DFT results

Calculations on Co on Zn's site in Zn2WO4 (C2/c) with HSE06 yield an acceptor ionization energy (0/−) of 1.56 eV and a (0/−) CTL below the CBM of 0.31 eV. Calculations on RuCoSr$_2$Si$_2$ (P$\bar{4}$m2) with r2SCAN+rVV10 yield a V/N of 23.6 A^3/atom. Calculations on an oxygen substitutional on arsenic in IrRhTi$_2$As$_2$ (Pm) (site 1a at 0.37 0 0.12) with r2SCAN with HSE06 band edges (remark: further charges may be stable) yield a number of unpaired electrons in the 0 charge state of 1, a number of unpaired electrons in the -1 charge state of 0.00 and a number of unpaired electrons in the -2 charge state of 1. With r²SCAN, we obtain for a (10$\bar{1}$0)-oriented surface of PtRu$_5$ (P$\bar{6}$2m) (RuPt termination above 2 Ru) a work function of 4.70 eV. Calculations on an yttrium antisite on the titanium site in orthorhombic TiY$_2$O$_5$ with r2SCAN with HSE06 band edges yield a ZPL of the conduction-band-to-defect transition (initial charge state 0) of 4.02 eV, a reorganisation energy λ for electron capture by a centre of charge 0 of 1.34 eV, a ⟨ħω⟩ (e⁻ capture, initial q = 0) of 52 meV, a lower bound on the Huang–Rhys factor S for electron capture in charge state 0 of 25.8, a classical barrier for nonradiative electron capture in the 0 charge state of 1.34 eV and an emission peak energy for radiative electron capture in charge state 0 of 2.68 eV. Calculations on a (0001)-oriented surface of Fe$_3$GeTe$_2$ (P6$_3$/mmc) (Te termination above Fe) with r2SCAN+rVV10 yield a surface energy of 0.22 J/m². With r²SCAN, we obtain for a (001)-oriented surface of Hf$_6$N$_5$ (C2/m) (a half-occupied layer of N termination above 3 Hf) a surface relaxation Δz of the outer N atoms (relative to the slab center, outward positive) of -0.24 Å. Calculations on TaSeS (P-3m1) with r2SCAN+rVV10 yield a μ$_{0M}$ of 0.14 T and a spin polarisation P(E$_F$) of -42 %.